vacuum-separated ZrO2 (001) slab containing 6 cation layers and constructed from the monoclinic structure (space group P21/c), with 2 adsorbed H2O per face in a 27 Å² surface unit cell by one-shot HSE06 on r2SCAN+rVV10 orbitals and geometries (remark: this method missed its lab check; sensitive to the arrangement of H; the k-mesh can miss a band edge) -> ionisation energy (from the bulk band edge, mean of both faces) 7.12 eV
vacuum-separated HfO2 (011) slab containing 8 cation layers and constructed from the monoclinic structure (space group P21/c), relaxed in-plane lattice parameters, as-cut surface areas, clean surfaces by HSE06 on r2SCAN+rVV10 geometries (remark: this method missed its lab check; the k-mesh can miss a band edge) -> ionisation energy (from the bulk band edge, mean of both faces) 7.11 eV
freestanding Hf0.5Zr0.5O2 membrane with (100) faces and 12 cation layers, derived from the polar oIII polymorph (Pca2_1), polarization along the c axis, alternating Hf/Zr layers, bare surfaces by r2SCAN+rVV10 (remark: the same calculation in HSE06 missed its lab check; the k-mesh can miss a band edge) -> ionisation energy (from the bulk band edge, polarization's positive face) 7.67 eV, ionisation energy (from the bulk band edge, polarization's negative face) 8.13 eV